Calculated properties

P in place of Si at the coincidence-lattice heterointerface of C54 TiSi₂(001) and N-terminated TiN(111), one solute atom per 1.38 nm², matched at 7:19 surface cells, rotated by 4.2°, TiN strained by -3.1% and -3.6%, with a the shortest axis and c the longest by RPBE (remark: not checked against measurements; an idealized interface, with no sites tried inside the TiN; may depend strongly on the coverage) => min E_seg vs. substitutional solute in bulk TiSi₂ (E_seg < 0: segregation favored) -0.15 eV
RhAl growth by thermal ALD (Rh(CH₂CHCH₂)(CO)₂ → Al(CH₃CH(CH₂)CH₃)3) on RhAl(110) with Al/Rh termination, doses: 10 Pa for 2 s then 100 Pa for 10 s, with 5 s purges by a mean-field microkinetic model on rev-vdW-DF2 (worse than guessing on published processes) (remark: this model missed its lab check; the model has no sink for the precursor's carbon, so any that stays limits growth; no growth of RhAl, with solid C favoured; that may be false, as this functional puts deposition too far uphill; the cycles swing, perhaps falsely, and their mean is taken) => net growth per cycle of aluminum at a deposition temperature of 100 °C 0.19 atoms/nm², net growth per cycle of rhodium at a deposition temperature of 100 °C 0.13 atoms/nm²
amorphous InZnO_x (In/Zn = 2/1), In atom (bonded to 6 O at 2.07 to 2.44 Å), defect-free quenched configuration #3 by LAK on r2SCAN geometries (remark: such values missed their lab check, which had only other elements; a learned potential made the glass) => quadrupole coupling constant C_Q of ¹¹⁵In -176 MHz
Al(C2H5)2Cp adsorbed on Al/Cu-terminated θ-CuAl2(101) by detailed balance with unit sticking on r2SCAN+rVV10//rev-vdW-DF2 (remark: the same calculation in rev-vdW-DF2 missed its lab check on binding energies) => log10 of the rate constant for desorption in s⁻¹ at 200 °C 1.7, log10 of the rate constant for desorption in s⁻¹ at 300 °C 4.5, log10 of the rate constant for desorption in s⁻¹ at 400 °C 6.4
silicon (Si), O_Si, total magnetic moment 1 μB for q = +1 and 0 μB for q = 0 by HSE06 hybrid DFT (remark: it has rearranged away from the named sites; a lower electronic state was found; from an extrapolated curve; such values missed their lab check) => ΔE_rel at q = +1, initial geometry q = 0 0.66 eV
gallium(III) nitride (GaN), B_Ga-Mn_Ga pair, charge -1, spin 5/2, about C1 symmetry, nucleus: Ga with 4 N at 1.91 to 1.96 Å, 3.2 Å from the atom with the most spin by HSE06 hybrid DFT => CQ(⁶⁹Ga) -9.27 MHz, asymmetry parameter of the electric-field-gradient (EFG) tensor 0.18, net spin within the atom's Voronoi cell 0.006 electrons, PAW-sphere s spin population of the atom 0.002 electrons, integrated p spin density inside the atomic PAW sphere 0.002 electrons, Nd↑ − Nd↓ in the atom's PAW sphere 0.002 electrons
monoclinic hafnium dioxide, C_O-Ta_Hf pair, charge -2, spin 1/2, on the O site with 4 Hf at a mean 2.20 Å, about C1 symmetry, nucleus: Hf with 7 O at 2.05 to 2.26 Å, 3.43 Å from the atom with the most spin by PBEsol on HSE06 geometries (remark: hardly checked against measurements for such a metal; the isotropic part lacks core polarization) => Hf-177 isotropic HFCC 17.3 MHz, axial part (A∥ − A_iso)/2 of the ¹⁷⁷Hf hyperfine tensor 0.33 MHz
pristine CoSi₂(111) terminated by a complete Si–Co–Si triple layer, Cl atom (in Cl5W; bonded to W, and to Si of the surface; one of 2 alike) of reacted WCl6 (split into Cl5W (on Co and Si) and Cl (on Si)), adsorbate coverage of 0.91 per nm² by RPBE ΔSCF on r2SCAN+rVV10 geometries (remark: not checked against measurements; other products may be lower) => Cl 2p3/2 BE shift (after adding the work function of the surface without adsorbates, reference: Cl attached to W in WCl₆ vapor) -1.56 eV
H abstraction from one dmpd ligand, Ru(dmpd)2* → Ru(CH₃C(CH₂)CHC(CH₂)CH₂)(dmpd)* + H*, on CO-covered Ru(101̄5) (5.9 nm⁻²), 1.69 nm² cell, dmpd: 2,4-dimethylpentadienyl by harmonic transition-state theory on RPBE//rev-vdW-DF2 (remark: may be too fast, as any rise to the separated fragments isn't counted; the reactant is unbound in this method, so this means little) => decadic logarithm of the forward rate coefficient in s⁻¹ at 200 °C 9.3, decadic logarithm of the forward rate coefficient in s⁻¹ at 300 °C 10.0, decadic logarithm of the forward rate coefficient in s⁻¹ at 400 °C 10.4
Ru/Cu(2 ML)/W(110) (single adatom, pseudomorphic film) by DFT (PBEsol) (remark: not checked against measurements; the adatom is metastable, as it's lower once it enters or rearranges the surface; it may sink or react before it hops; the adatom is partly embedded, or the surface buckles under it; functionals disagree on its spin; the added element's arrangement is assumed) => energy barrier for the exchange mechanism with a surface atom 0.366 eV
amorphous In-Ga-Zn oxide (In:Ga:Zn = 5:1:3), O atom (bonded to 4 In and 1 Zn; 3.44 Å from the defect) at two interstitial H from a split H2 (charge 0; as one H on metal and a hydroxyl; the metals nearest to either H are Zn at 1.7 Å, Zn at 2.0 Å, In at 2.5 Å, In at 2.6 Å and In at 2.6 Å) by r2SCAN meta-GGA (remark: such values missed their lab check; a learned potential made the glass) => nuclear quadrupole coupling constant C_Q of ¹⁷O 3.25 MHz, EFG tensor asymmetry 0.34
isolated slab with 6 metal-atom layers built from bulk P21/c HfO₂ in the (001) orientation, bare 2×1 supercell of 53 Å² with 2 Al substituting for Hf and 1 O vacancy, dopants in cation layer 2 from the surface by PBEsol on r2SCAN+rVV10 geometries (remark: not checked against measurements) => Al solution energy referenced to α-Al2O3 and m-HfO₂ 0.720 eV per Al, dopant-induced shift in the vacuum-level step ΔE_vac (dopant side minus far side) 0.54 eV
aqueous-phase Zr–N bond scission by F⁻ in the model cluster ZrF₃-NH₂ for the oxidised surface of zirconium nitride, 3 additional explicit water molecules, 1 M etchant, pathway in which the metal first binds the incoming group by ωB97M-V/C-PCM//B3LYP-D4 (remark: this method missed its lab check; the metal has fewer neighbors than in many solids, so may react far more easily than its film; the metal may hold too few waters; ωB97M-V's barriers on metals are below measured ones) => Gibbs free energy barrier at 25 °C (largest rise from the reactants or any preceding minimum) 47.2 kJ mol⁻¹, log10 of the Eyring rate constant per bond (s⁻¹) at 25 °C and 1 M etchant 4.5
α-cristobalite SiO₂(101) with a surface fluorine density of 4.9 nm⁻², etch step (*O)2SiF2 + ClF3(g) → (*O)SiF3 + *OClF2 (ClF3 breaking the Si-O back bond; once the site has reacted with 1 HF), periodic slab with a lateral area of 1.63 nm² by HSE06-D3(BJ)//r2SCAN+rVV10 (remark: not checked against measurements) => energy of reaction from isolated reactants to product at the most favorable site sampled -0.50 eV
Ru atom inserted into amorphous MgAl₂O₄, charge q = +3, EF − E_VBM = Eg/2, mean of the per-cell minimum-energy sites by DD-PBE0 on r2SCAN geometries (remark: not checked against measurements; a learned potential made the glass) => insertion energy relative to an isolated Ru atom -1.85 eV
CH₃CH₂O adsorbed on a (110) molybdenum surface already carrying 2.3 acetylacetonate groups per square nanometer, 1.75 nm² cell, acac: acetylacetonate by rev-vdW-DF2 (remark: this method missed its lab check on clean surfaces; the layer has a lower arrangement that the search missed) => formation energy E_f with respect to gaseous CH₄, H₂O and H₂ 0.03 eV
polar Pca2_1 Hf₀.₅Zr₀.₅O₂(001) slab between the Ti faces of two TiC(111) electrodes shorted together, 8 cation planes thick, ordered alloy, rock-salt TiC strained to fit the film, abrupt single-domain model, polarization counted from cubic fluorite, polarized from bottom to top, with one O moved from the film's outermost layer into the electrode at the top interface, one per 79 Å², neutral cell by PBEsol on r2SCAN+rVV10 geometries (remark: the same calculation in r2SCAN+rVV10 missed its lab check; an electrode reconstructed; the defect may be spread over several sites; the film became distorted at an interface) => energy to transfer that O atom into the electrode 0.40 eV
uncovered GaAs(110), band of the As-Si stretch of Si bonded to As and three C (one mode per cell) at the reacting site after the step SiMe3(NMe2) → SiMe3* + NMe2*, lateral cell size 1.4 nm² by DFT (PBEsol) (remark: not checked against measurements; the product may have lower forms; rough, from few k-points) => in-plane infrared intensity Ix + Iy per cell 13 km/mol
sapphire (aluminium oxide), La_Al, total magnetic moment 1 μB for q = +1 and 0 μB for q = 0 by r2SCAN meta-GGA (remark: from an extrapolated curve; such barriers missed their lab check, and real ones can be far lower) => classical activation energy for hole capture at charge 0, from the CC diagram 0.04 eV, Marcus hole-capture barrier, q = 0 0.05 eV
a shorted capacitor of tetragonal (P4mm) PbZr0.5Ti0.5O3 (001) between Pt(001) electrodes, 16 cation planes thick, ending in (Zr,Ti)O2 below and PbO above, ordered alloy, fcc Pt strained to fit the film, abrupt single-domain model, at the top electrode by PBEsol on r2SCAN+rVV10 geometries (remark: the same calculation in r2SCAN+rVV10 missed its lab check; includes any change in the interface's bonding) => ΔΦB for electrons (P away from electrode − P toward electrode) 0.72 eV
PtAl2 [Fm-3m], Mg migration by the vacancy mechanism, on Al's site, paired with a vacancy of Al by optB86b-vdW on r2SCAN geometries (remark: not checked against measurements; activation energies built on it missed their lab check) => migration barrier in all three dimensions 0.89 eV, highest saddle-point energy for solute jumps, relative to the most stable solute–vacancy pair 0.42 eV
the reaction HCOOH* → HCOO* + H* on Rh(111) precovered with 3.0 CH2CHCH2 per nm², 1.01 nm² cell by rev-vdW-DF2 (remark: this method missed its lab check on clean surfaces' barriers; any barrier to entering the layer is left out) => transition-state energy referenced to the vapour-phase reactant -0.43 eV
aqueous conversion of [CoCl4(OH)]²⁻ (trigonal bipyramidal, quintet) to [CoCl4(OH)(H2O)]²⁻ (octahedral, singlet), balanced with H2O(l) by ωB97M-V/SMD//B3LYP-D4 with 12 explicit outer waters and a learned potential's vibrations (remark: not checked against measurements; unsure by about 10 kJ/mol) => standard Gibbs energy difference (products − reactants) at 25 °C 11.0 kJ mol⁻¹
uncovered (111) face of copper, O atom (bonded to C and Si, and to Cu of the surface; one of 2 alike) of intact adsorbed Si(OMe)4, adsorbate coverage of 1.14 per nm² by r2SCAN on r2SCAN+rVV10 geometries => net Bader charge of the oxygen atom in the ground state -1.38 e, Bader charge on O in the core-hole state, including the charge of the hole -0.82 e, Bader electron gain ΔN of the adsorbate in response to core ionization (overestimates the transferred charge) 0.34